At the r²SCAN level, HfSb₂ (hafnium diantimonide) (I4/mcm, no. 140) shows a density ρ of 9.78 g/cm3, an energy relative to competing phases of 12 meV per atom, a crystal binding energy relative to isolated atoms of 4.28 eV atom⁻¹ and an electronic density of states at the Fermi level N(EF) of 0.15 per eV per atom.
At the vdW-DF3-opt2 level, titanium(IV) oxide-B shows a density ρ of 3.70 g/cm3. As measured, it has a density of 3.73 g/cm³ (TiO2(B), monoclinic).
At the r²SCAN level, LiCl (lithium chloride) (Pnma, no. 62) shows a density ρ of 1.65 g/cm3, an energy relative to competing phases of 26 meV per atom and a crystal binding energy relative to isolated atoms of 3.48 eV atom⁻¹. As measured, LiCl (NaCl structure, Fm-3m) has a cohesive energy of 3.42 eV per atom. As measured, LiCl (phase not stated) has a density of 2.1205 g/cm³ (120 K).
At the r²SCAN level, Cu₃NiYLu₅ (P4mm, no. 99) shows a density ρ of 9.48 g/cm3, an energy relative to competing phases of 38 meV per atom, a crystal binding energy relative to isolated atoms of 4.43 eV atom⁻¹ and an electronic density of states at the Fermi level N(EF) of 0.70 per eV per atom.
According to BEEF-vdW, La₂CsTe₃ (P6̄m2, no. 187) has a density ρ of 5.24 g/cm3 and an electronic density of states at the Fermi level N(EF) of 0.30 per eV per atom.
At the r2SCAN+rVV10 level, Al₂BeSe₄ (Fd3̄m, no. 227) shows a density ρ of 4.63 g/cm3, an energy relative to competing phases of 46 meV per atom and a crystal binding energy relative to isolated atoms of 4.11 eV atom⁻¹.
At the r²SCAN level, MoZnTeO₆ (P2₁2₁2, no. 18) shows a density ρ of 5.37 g/cm3, an energy relative to competing phases of 4 meV per atom and a crystal binding energy relative to isolated atoms of 4.61 eV atom⁻¹. Measurements on MoZnTeO6 (P21212) find a density of 5.3 g/cm³ (orthorhombic, directly measured, not from cell).
At the r2SCAN+rVV10 level, Bi₃Ba (Pm3̄m, no. 221) shows a density ρ of 9.52 g/cm3, an energy relative to competing phases of 47 meV per atom, a crystal binding energy relative to isolated atoms of 3.03 eV atom⁻¹ and an electronic density of states at the Fermi level N(EF) of 0.51 per eV per atom.